Calculated properties

the gas-phase dissociative ionization e⁻ + SiHCl2I → SiHClI + Cl⁺ + 2 e⁻ | B2GP-PLYP-D3(BJ)//ωB97X-D3(BJ) (remark: not checked against measurements) | reaction threshold energy from thermochemistry at 0 K: 17.41 eV